According to r2SCAN meta-GGA, GaPd3Mg2 [P-3m1] (at the lattice parameters of Mg2Pd3Sn) has an out-of-plane (c-axis) ρλ product of 9.788 10⁻¹⁶ Ω m².
According to r2SCAN meta-GGA, LaRuRhAs2 [I-4m2] has an out-of-plane (c-axis) ρλ product of 17.28 10⁻¹⁶ Ω m².
At the r2SCAN meta-GGA level, RhW4 [I4/mmm] shows an out-of-plane (c-axis) ρλ product of 10.32 10⁻¹⁶ Ω m².
At the r2SCAN meta-GGA level, Ag2Sc3 [P-3m1] shows an out-of-plane (c-axis) ρλ product of 15.71 10⁻¹⁶ Ω m².
At the r2SCAN meta-GGA level, AlPt2TiLa [I-4m2] (at the lattice parameters of SrTiPt2Al) shows an out-of-plane (c-axis) ρλ product of 50.99 10⁻¹⁶ Ω m².
At the DFT (PBEsol) level, In3Ge [I4/mmm] (at the lattice parameters of In3Sn) shows an out-of-plane (c-axis) ρλ product of 7.270 10⁻¹⁶ Ω m².
According to r2SCAN meta-GGA, AuPtAl2Ba [I4mm] has an out-of-plane (c-axis) ρλ product of 33.48 10⁻¹⁶ Ω m².
At the r2SCAN meta-GGA level, Pd2LuBaP2 [P-3m1] shows an out-of-plane (c-axis) ρλ product of 1335 10⁻¹⁶ Ω m².
At the DFT (PBEsol) level, Al3CuLa [I4mm] shows an out-of-plane (c-axis) ρλ product of 23.83 10⁻¹⁶ Ω m².
According to r2SCAN meta-GGA, Pd2KP2 [I4/mmm] has an out-of-plane (c-axis) ρλ product of 226.6 10⁻¹⁶ Ω m².
At the r2SCAN meta-GGA level, Al3IrRh2 [P4/mmm] shows an out-of-plane (c-axis) ρλ product of 24.02 10⁻¹⁶ Ω m².
At the r2SCAN meta-GGA level, ScRh3B2 [P6/mmm] shows an out-of-plane (c-axis) ρλ product of 6.343 10⁻¹⁶ Ω m².
At the r2SCAN meta-GGA level, Al3NiPtRh [P3m1] (-4.5% (0001) biaxial strain) shows an out-of-plane (c-axis) ρλ product of 8.431 10⁻¹⁶ Ω m², a strain energy of 66.72 meV per atom and a half-trace of the in-plane stress tensor (compression negative) of -18.07 GPa.
According to DFT (PBEsol), ordered Cd1.5Zn0.5In [P4/mmm] has an out-of-plane (c-axis) ρλ product of 9.409 10⁻¹⁶ Ω m².
At the r2SCAN meta-GGA level, Nb2Si [P6_3/mmc] shows an out-of-plane (c-axis) ρλ product of 12.14 10⁻¹⁶ Ω m².
At the r2SCAN meta-GGA level, ScZrAl [P4/nmm] shows an out-of-plane (c-axis) ρλ product of 42.77 10⁻¹⁶ Ω m².